compound & symmetry & functional & result \\
\hline
Sc3Hf2Zr3 & Immm & r²SCAN & 11 component of the elastic stiffness tensor in Voigt notation 110 GPa; 12 component of the elastic stiffness tensor in Voigt notation 64.4 GPa; 13 component of the elastic stiffness tensor in Voigt notation 61.2 GPa; 22 component of the elastic stiffness tensor in Voigt notation 109 GPa; 23 component of the elastic stiffness tensor in Voigt notation 64.3 GPa; 33 component of the elastic stiffness tensor in Voigt notation 107 GPa \\
Mg2SeS & I-42d & r²SCAN & m$_e$* 0.25 m_0 \\
ZnBi & P63/mmc & r2SCAN+rVV10 & Fermi-level DOS projected onto Zn 3d orbitals (per eV per Zn atom) 0.009; Fermi-level DOS projected onto Bi 6s orbitals (per eV per Bi atom) 0.017; Fermi-level DOS projected onto Bi 6p orbitals (per eV per Bi atom) 0.49 \\
Tl2GeAs2S6 & P-3 & r2SCAN+rVV10 & theoretical energy band gap 0.9 eV \\